Simulation summary

Q: What does rev-vdW-DF2 give for decomposition of Ir(CH2CHCH)* to Ir* + CH2CHCH* on Al/Ir-terminated IrAl(110) pre-dosed with 5.9 Al(CH3) per nm² (1.02 nm² cell) (remark: this method missed its lab check on clean surfaces' barriers; the layer rearranges into a higher form than its reference, and a lower one may exist; an adsorbed state may be short-lived; the saddle is mainly another motion than the bond's breaking)?
A: The ETS − EIS, with the adsorbed reactant as initial state is 1.98 eV.